crystal & symmetry & system & functional & remark & result & lab value \\
\hline
famatinite Cu$_3$SbS$_4$ & I$\bar{4}$2m & - & hybrid DFT (HSE06) & - & calculated band gap 0.43 eV & band gap 0.74 eV (famatinite, 298 K) \\
triclinic Ag$_4$RuO$_5$ & P$\bar{1}$ & - & DFT (r2SCAN) & - & maximum magnetic moment on an individual atom 1.27 μ_B; spontaneous magnetization 0.00 T; lowest energy among non-FM spin configurations, referenced to FM -77 meV per magnetic atom & - \\
orthorhombic Re$_4$IrC & Pmm2 & - & DFT (r2SCAN) & - & net magnetic moment μ 0.00 μ_B/atom & - \\
tetragonal NiTh$_4$N$_4$ & P4/nmm & - & DFT (r2SCAN) & - & net magnetic moment μ 0.00 μ_B/atom & - \\
monoclinic Co$_2$Zr$_2$TaN$_5$ & Cm & - & r2SCAN+rVV10 & - & maximum magnetic moment on an individual atom 1.88 μ_B; spontaneous magnetization 0.00 T; lowest energy among non-FM spin configurations, referenced to FM -38 meV per magnetic atom & - \\
trigonal CaTa$_2$S$_6$ & P$\bar{3}$ & without spin polarization & DFT (r2SCAN) & - & volume 23.3 A^3/atom & - \\
monoclinic Ca$_2$MgZnAs$_2$Cl$_2$ & P2$_1$/m & - & a photovoltaic cell's simulation (drift-diffusion, with HSE06's gap and AMSET on r2SCAN's bands) & - & monochromatic cell efficiency η at 450 nm 38.3 %; fill factor (FF) under a 450 nm laser 79 %; J$_{sc}$/P$_{in}$ (450 nm laser) 351 mA/W; PV cell open circuit voltage under laser light (λ = 450 nm) 1.38 V & - \\
orthorhombic Ta$_2$PtSn$_3$ & Cmcm & - & DFT (r2SCAN) & - & E$_f$ -0.10 eV per atom & - \\
monoclinic K$_2$VO(SeO$_4$)$_2$ & Cc & - & r2SCAN+U+rVV10 & - & bulk modulus B$_0$ 33 GPa & - \\
ZrWOs & Imma & - & DFT (r2SCAN) & - & volumetric mass density 14.63 g/cc; formation energy with respect to competing phases 91 meV atom⁻¹; cohesive energy per atom 7.58 eV per atom; density of states at the Fermi level 0.55 per eV per atom & - \\
rhombohedral Al$_2$RhSe$_5$ & R$\bar{3}$m & - & r2SCAN+rVV10 & - & volumetric mass density 4.98 g/cc; formation energy with respect to competing phases 181 meV atom⁻¹; cohesive energy per atom 3.99 eV per atom; density of states at the Fermi level 0.51 per eV per atom & - \\
ScTaGe & I4/mmm & - & DFT (r2SCAN) & the magnetic order is undecided & maximum magnetic moment on an individual atom 0.18 μ_B; spontaneous magnetization 0.00 T; Fermi-level spin polarization magnitude 0.00 %; lowest energy among non-FM spin configurations, referenced to FM -3.5 meV per magnetic atom & - \\